ordered Mg2In2.5Ga0.5 (100) surface (space group P-1, triclinic), 10.2 Å thin film | HSE | calculated Eg 0.00 eV
Ca2Co2GeN (space group Immm, orthorhombic) | PBEsol+DMFT | calculated Eg 0.00 eV